{"formula": "polar orthorhombic (Pca21) Hf0.5Zr0.5O2 with Si on 6.25% of the cation sites", "case": "clamped to the polar phase's (001) plane at -2% biaxial strain, in its own lowest orientation, one quasi-random Hf15Zr15Si2O64 cell", "xc": "LDA", "remark": "not checked against measurements", "relative energy with respect to the ferroelectric Pca2_1 film [meV per formula unit]": -0.9}
{"formula": "a-SiO2 on (010)-oriented β-Ga2O3", "case": "Ga atom (bonded to 5 O at 1.77 to 2.02 Å; 0.5 Å into the amorphous SiO2 from the interface) in a stack", "xc": "HSE06 ΔSCF", "remark": "atoms' shifts narrowly missed their lab check; one small model of the interface; includes this model's interface dipole", "Ga 2p binding energy shift with respect to the average peak position within the β-Ga2O3 [eV]": 0.96}